| formula | case | theory | AMSET power factor at 600 K and optimal electron doping [μW/(cm K²)] | maximum n-type power factor along the best axis at 600 K (AMSET) [μW/(cm K²)] | n-type power factor anisotropy at 600 K (AMSET, best-axis peak over worst-axis value at the same doping) | zT_max (n-type, 600 K, assumed κ_lat) |
|---|---|---|---|---|---|---|
| chalcopyrite SnBeAs2 | temperature: 600, bands: hse06, carriers: electrons, doping: 19 | AMSET without the carriers' screening of phonons (r2SCAN's bands fitted to HSE06's, with spin-orbit coupling) | 38.3 | 54.1 | 1.0 | 1.06 |